Compound	Symmetry	System	Theory	Remark	Result
Mg2NbO3	C2/m, no. 12	-	PBEsol	doubtful: it relaxed to a cell whose proportions differ from the given one's by over 8%	V/N 9.9 Å³/atom
C3Mo2NTi2	R-3m, no. 166	-	r2SCAN	-	heat of formation -0.77 eV atom⁻¹
Ge10SiC	Cm	at 4 GPa	GFN1-xTB (tight binding)	-	density of states within about 0.4 eV of the Fermi energy 0.116 states/eV per atom
IrRu	Pmma, no. 51	-	BLYP	-	density of states within about 0.2 eV of the Fermi energy 0.951 states/eV per atom; average vF 4.918 10⁵ m/s